Simulation summary

RPBE//rev-vdW-DF2 gives IrH(PF3)* → IrH* + PF3* on Ir(111) (remark: this method puts whole depositions too far uphill) a Δ_rE for separately adsorbed species of 0.28 eV.
optB88-vdW//r²SCAN+rVV10 gives the reaction O-H* + hexyne → O-(hexyne·H)* (hexyne = 3-hexyne) on β-Si3N4(0001) with 6.0 OH and 6.0 NH per nm² (1.50 nm² cell) (remark: not checked against measurements; the slab has a lower form) an energy of the adsorbed products relative to the separated reactants, with surface annealing of -1.52 eV.
HSE06-D3(BJ)//r²SCAN+rVV10 predicts that the reaction O-H* + HfI4 → O-HfI3* + HI at a full inhibitor layer of trimethoxy(propyl)silane (bound by Si(nPr)(OMe)3 + H* → SiC5H13O2* + CH4O; 2.5 per nm²) on amorphous HfO2 with 6.7 OH per nm² (1.19 nm² cell) (remark: not checked against measurements; one patch of a glass that a learned potential made) has a reaction energy before product desorption, relative to the separated reactants of -1.20 eV.
r²SCAN+rVV10 gives the reaction Cl* + AsH3 → AsH2* + HCl on Si(100)-(2×1), with one Cl on each dimer atom (1.18 nm² cell) (remark: not checked against measurements; the gaseous product is hardly bound there) a reaction energy before product desorption, relative to the separated reactants of 0.48 eV.
rev-vdW-DF2//r²SCAN+rVV10 gives the reaction O-H* + MoO2Cl2 → O-MoO2Cl* + HCl at a full inhibitor layer of phenol (bound by phenol + OH* → C6H5O* + H2O; 3.6 per nm²) on OH-terminated amorphous Al2O3 (7.2 OH nm⁻²) (1.11 nm² cell) (remark: not checked against measurements; one patch of a glass that a learned potential made; the slab has a lower form) a reaction energy before product desorption, relative to the separated reactants of 0.41 eV.
r²SCAN+rVV10//rev-vdW-DF2 predicts that the reaction CH3C(O)CHC(CH2)O* → CH3CCHC(CH2)O* + O* on Al-terminated θ-CuAl2(001) (remark: not checked against measurements) has a Δ_rE for separately adsorbed species of -1.17 eV.
optB88-vdW//rev-vdW-DF2 predicts that hydrogen transfer from adsorbed CHNH2 to the Si-terminated HfSi(210) surface (b < c < a setting) to form adsorbed CNH2 (remark: not checked against measurements) has a Δ_rE for separately adsorbed species of 0.44 eV.
rev-vdW-DF2 predicts that the reaction MoH(Cp)* → MoH* + (Cp)* on Mo(111) (remark: this method puts whole depositions too far uphill) has a Δ_rE for separately adsorbed species of 0.30 eV.
r²SCAN+rVV10//rev-vdW-DF2 gives the surface step [AlH2(Me-amd)]_ads → [AlH2]_ads + [Me-amd]_ads on the Ru(0001) facet (Me-amd: N,N'-dimethylacetamidinate) (remark: this method puts whole depositions too far uphill) a Δ_rE for separately adsorbed species of 0.30 eV.
r²SCAN+rVV10 predicts that the reaction [C2H6N]* + HfI4 → I* + [C2H6N]HfI3 at a full inhibitor layer of bis(dimethylamino)dimethylsilane (bound by SiMe2(NMe2)2 → SiC4H12N* + C2H6N*; 1.3 per nm²) on bare tungsten(110) (1.48 nm² cell) (remark: not checked against measurements) has a reaction energy before product desorption, relative to the separated reactants of -1.50 eV and a reaction energy from the separated reactants to the separated products of -0.72 eV.
optB88-vdW//rev-vdW-DF2 gives the MoSi2(10-11) surface reaction CH3C(CH)CH* → CH2C(CH)CH* + H* (hexagonal crystal structure, Si-terminated slab) (remark: not checked against measurements) a Δ_rE for separately adsorbed species of 0.27 eV.
RPBE//r²SCAN+rVV10 predicts that the reaction Ga (second layer) + Si (top layer) → Ga (top layer) + Si (second layer) (direct exchange between the top two layers; the two bonded atoms swap places directly, with no adatom or vacancy to help) on clean Si(001)-(2×1) under −3.0% biaxial strain (2.22 nm² cell) (remark: not checked against measurements) has an energy of reaction of -0.80 eV and a reaction energy to the product at the most stable site found of -0.66 eV.
optB88-vdW//rev-vdW-DF2 gives SiH3F* → SiH3* + F* on the Si-terminated TaSi2(10-12) surface (remark: not checked against measurements) a Δ_rE for separately adsorbed species of -0.13 eV.
rev-vdW-DF2 predicts that the bond-breaking step that turns adsorbed TiHNF into adsorbed TiHN plus fluorine adatom on N/Ti-terminated TiN(100) (remark: this method puts whole depositions too far uphill) has a Δ_rE for separately adsorbed species of 1.18 eV.
rev-vdW-DF2 predicts that CHNH* → CNH* + H* on the Al-terminated Al3Ti(110) surface (remark: not checked against measurements) has a Δ_rE for separately adsorbed species of 0.56 eV.
r²SCAN+rVV10//rev-vdW-DF2 predicts that the reaction Ir(acac)* → Ir(CH3C(O)CHC(CH2)O)* + H* on Si-terminated IrSi(011) (axes b < a < c) (acac: acetylacetonate) (remark: this method puts whole depositions too far uphill) has a Δ_rE for separately adsorbed species of -0.29 eV.
r²SCAN+rVV10//rev-vdW-DF2 predicts that the reaction CHNH2* → NH2* + CH* on Pt(111) (remark: not checked against measurements) has a Δ_rE for separately adsorbed species of -0.18 eV.
RPBE//rev-vdW-DF2 predicts that CH3C(O)N(ads) → CH3CO(ads) + N(ads) on the Co(0001) surface (remark: not checked against measurements) has a Δ_rE for separately adsorbed species of 0.54 eV.
PBE0-D3(BJ) on r²SCAN+rVV10 geometries gives the reaction Hf-N + HF → Hf-F + H-N of one molecule with one Hf-N bond in Hf2Si2O5N2 in the amorphous state (at one 2.21 Å bond picked for a low transition state, with the attacked Hf bonded to 3 O and 4 N, and the leaving N to 2 Si and 2 Hf at angles of 94°, 94° and 142° to the bond) (remark: the same calculation in r2SCAN+rVV10 missed its lab check on reaction energies; a learned potential made the glass; other bonds change too; the search is unsure in glasses with a metal; the molecule splits at another bond first; the attacked bond doesn't fully break) an energy of reaction from the separated gas molecule and glass, negative when energetically favored of -1.21 eV.
HSE06-D3(BJ)//r²SCAN+rVV10 gives the reaction H(g) + H* → H2(g) (abstraction by a radical) at a surface Ge atom on H-covered Ge(110) (1.36 nm² cell) (remark: not checked against measurements) a reaction energy from separated reactants to separated products of -1.38 eV, a ΔE_rxn from the separated reactants to the adsorbed products, prior to desorption of -1.44 eV and an E_des (product) of 0.06 eV.
rev-vdW-DF2 predicts that the reaction CH3NH* → CH3* + NH* on Si-terminated tetragonal WSi2(112) (remark: not checked against measurements) has a Δ_rE for separately adsorbed species of -0.80 eV.
RPBE//rev-vdW-DF2 gives the surface reaction NH3* + O* ⟶ NH2* + OH* on the Co/Si-terminated CoSi(100) slab (remark: not checked against measurements) a Δ_rE for separately adsorbed species of -0.26 eV.
r²SCAN+rVV10 predicts that the reaction Si-O + NH3 → Si-NH2 + H-O of one molecule with one Si-O bond in phosphosilicate glass with one P to eight Si (modelled as Si32P4O74) (lowest found in a search over such bonds) (remark: this method missed its lab check on reaction energies; the glass is a bond-switching model) has an energy of reaction from the separated gas molecule and glass, negative when energetically favored of -0.31 eV.
RPBE//rev-vdW-DF2 gives the reaction cyclo[CCHCHCHCH]* → CHCHCHCHC* on Ni(111) (remark: not checked against measurements) a Δ_rE for separately adsorbed species of -0.17 eV.